DFT results

r2SCAN run on barium actinium niobium oxide Ba2AcNb7O17 (space group P2/m, #10), wavelength: 555, thickness: 200 finished: C* = 10, solar absorption efficiency of a flat surface = 70 %, visible light transmission (VLT) at 200 nm film thickness = 1 %, absolute reflectance anisotropy between polarizations at 555 nm = 15 points
PBE run on Sc2NiCu intermetallic (space group Fm-3m, #225), wavelength: 800, thickness: 10 finished: C* = 8, solar absorption efficiency of a flat surface = 42 %, T_vis (10 nm film) = 37 %, hyperbolic bandwidth = 0.00 eV
PBEsol run on V2Pd intermetallic (space group Fmmm, #69), wavelength: 633, thickness: 10 finished: C* = 2, solar absorption efficiency of a flat surface = 34 %, visible light transmission (VLT) at 10 nm film thickness = 14 %, hyperbolic bandwidth = 0.00 eV, absolute reflectance anisotropy between polarizations at 633 nm = 9 points, spectrally averaged (400–700 nm) volume-normalised absorption of a small nanosphere in water = 8.9 μm² per μm³
r2SCAN run on Mg5Sn3 intermetallic (space group P4/nmm, #129), wavelength: 633, thickness: 10 finished: C* = 7, solar absorption efficiency of a flat surface = 48 %, visible light transmission (VLT) at 10 nm film thickness = 12 %, hyperbolic bandwidth = 0.21 eV, absolute reflectance anisotropy between polarizations at 633 nm = 15 points
PBEsol run on Lu2Rh3Pt intermetallic (space group R-3m, #166), wavelength: 633, thickness: 10 finished: C* = 2, solar absorption efficiency of a flat surface = 35 %, visible light transmission (VLT) at 10 nm film thickness = 16 %, hyperbolic bandwidth = 0.00 eV, absolute reflectance anisotropy between polarizations at 633 nm = 2 points, spectrally averaged (400–700 nm) volume-normalised absorption of a small nanosphere in water = 12.0 μm² per μm³
r2SCAN+rVV10 run on calcium indium nitride CaInN (space group P4/nmm, #129), wavelength: 633, thickness: 10 finished: C* = 8, solar absorption efficiency of a flat surface = 47 %, visible light transmission (VLT) at 10 nm film thickness = 56 %, hyperbolic bandwidth = 1.47 eV, absolute reflectance anisotropy between polarizations at 633 nm = 8 points
r2SCAN run on VMo11 intermetallic (space group Immm, #71), wavelength: 633, thickness: 10 finished: C* = 0.00, solar absorption efficiency of a flat surface = 34 %, T_vis (10 nm film) = 14 %, hyperbolic bandwidth = 0.00 eV
r2SCAN run on palladium mercury phosphide Pd5HgP (space group P4/mmm, #123), wavelength: 633, thickness: 10 finished: C* = 3, solar absorption efficiency of a flat surface = 39 %, T_vis (10 nm film) = 23 %, hyperbolic bandwidth = 0.00 eV
PBEsol run on Ti2SiC (space group P63/mmc), wavelength: 532, thickness: 10 finished: C* = 1, solar absorption efficiency of a flat surface = 47 %, visible light transmission (VLT) at 10 nm film thickness = 24 %, hyperbolic bandwidth = 0.00 eV, absolute reflectance anisotropy between polarizations at 532 nm = 10 points
r2SCAN run on MgPd2Sn2 (space group P-3m1), wavelength: 633, thickness: 10 finished: C* = 4, solar absorption efficiency of a flat surface = 44 %, visible light transmission (VLT) at 10 nm film thickness = 19 %, hyperbolic bandwidth = 0.00 eV, absolute reflectance anisotropy between polarizations at 633 nm = 5 points
PBE run on hafnium ruthenium silicide Hf2Ru3Si (space group P6_3/mmc, #194), wavelength: 450, thickness: 10 finished: C* = 3, solar absorption efficiency of a flat surface = 36 %, visible light transmission (VLT) at 10 nm film thickness = 16 %, hyperbolic bandwidth = 0.00 eV, absolute reflectance anisotropy between polarizations at 450 nm = 9 points